Calculated properties

PBE predicts that In3Al2As4P (Imm2) has a formation energy from the elements of -0.3 eV/atom. LDA predicts that a NaSnP(11-20) slab (P6$_3$mc) (film thickness 5.8 Å) has an E$_{surf}$ of 0.6 J/m². PBEsol gives the neutral point defect V$_{\mathrm{Sr}}$ in SrGaAl (P-6m2) (24-atom supercell) a N(E) within ~0.4 eV of E$_F$ of 0.571 states/eV per atom. PBEsol predicts that the point defect C$_{\mathrm{Ge}}$ (site 1 of 6) in SnSi$_5$Ge$_6$ (P3m1) (site fraction 1/24) has a computed occupied-unoccupied gap of 0.000 eV.